Calculated properties

According to r2SCAN meta-GGA, Ca2MnTaO6 (P-1) has a theoretical density of 5.85 g/cc, an energy relative to competing phases of 1 meV/atom and a cohesion energy of 6.28 eV/atom. In experiments on CaMn0.5Ta0.5O3 (alloy, orthorhombic perovskite, Pnma), the density is 5.811 g/cm³ (X-ray density).

According to r²SCANh, Zn16Ti7GeO32 (C2) has a net magnetic moment μ of 0.00 μ_B/atom.